amorphous InGaZnO₄ (a-InGaZnO₄), In atom (neighbours O at 2.09, 2.09, 2.14 and 2.30 Å; H at 1.84 Å; nearest metal Ga at 3.14 Å; 1.84 Å from the defect) at an O vacancy holding one H (charge -1; as H on metal; the missing O was bonded to 1 In, 2 Ga and 1 Zn; nearest metals Ga at 2.0 Å, Zn at 2.0 Å, Ga at 2.2 Å, In at 2.4 Å and Zn at 3.3 Å) by HSE06 on r²SCAN geometries (remark: such values missed their lab check, which had only other elements; a learned potential made the glass; it may ionize in a larger cell; metals trap two of the electrons, and in HSE06 such forms are almost never as stable as charge +1) => quadrupole coupling C_Q of ¹¹⁵In -172 MHz, field-gradient asymmetry η 0.77